* C diffusion along the coincidence interface of Ru(0001) with N-terminated wurtzite AlN(000-1), matched at 4:3 surface cells, rotated by 30°, AlN strained by 0.5% and 0.5%: PBEsol (remark: the same calculation in r2SCAN missed its lab check; an idealized interface) migration barrier of the interstitial C (along [2-1-10]) 1.68 eV, migration barrier of the interstitial C (along [01-10]) 1.68 eV